Computed values

Crystal	Space group	Functional	Result
Sn2Al2Sr	P-3m1, trigonal	r²SCAN	plasma frequency ωp 1.80 eV; Fermi velocity vF (rms) 5.14 ×10⁵ m/s; product of electrical resistivity ρ and carrier mean free path λ 83.6 ×10⁻¹⁶ Ω m²; lowest Drude plasma frequency 1.20 eV; maximum plasma frequency 2.04 eV; ρλ product along the best axis 68.1 ×10⁻¹⁶ Ω m²
SnBa2SbO6	Fm-3m, cubic	r²SCAN	color coordinate L* 18; a* 29; CIE 1976 b* coordinate -11; metric chroma C*ab 31
C4N4S4Cl2	Pbca, orthorhombic	r²SCAN+rVV10	electron effective mass m* 1.90 m_0
Ca4TiTa3N8	R-3m	r²SCAN	unscreened Drude plasma frequency ħω_p 4.79 eV; minimum principal-axis bare plasma energy ħω_p,min 3.95 eV; lowest volume plasmon energy Ep 1.71 eV; extent of the optically clear region above the plasmon energy 0.00 eV; solar absorptance of an opaque sample 56 %; daylight transmittance of a 10 nm film 65 %